Compound  Method  VBM of InF<sub>3</sub> relative to CaF<sub>2</sub> [eV]  CBM of InF<sub>3</sub> relative to CaF<sub>2</sub> [eV]
rhombohedral InF<sub>3</sub>(0001)/α-CaF<sub>2</sub>(111) junction  r2SCAN+rVV10 with HSE06 band edges  -0.818  -3.87